{"formula": "CsNaAl2Te2S2", "sg": "C2/c", "case": "(11-1) surface, against: water", "xc": "band alignment in G0W0 (on r2SCAN's bands)", "remark": "a learned potential puts a cut that couldn't be used 0.18 J/m² lower", "IP (G0W0) [eV]": 6.19, "electron affinity from one-shot GW [eV]": 2.36, "height of the G0W0 conduction band minimum above the proton reduction level at pH 7 [eV]": 1.66, "O₂/H₂O redox energy at pH 7 relative to the G0W0 quasiparticle VBM [eV]": 0.93, "G₀W₀ minimum band-edge margin for overall water splitting at neutral pH on the lowest-energy surface [eV]": 0.93}
{"formula": "delafossite cuprous aluminate(01-12) surface", "sg": "R-3m, No. 166", "xc": "r2SCAN meta-GGA", "surface energy σ [J m-2]": 1.10}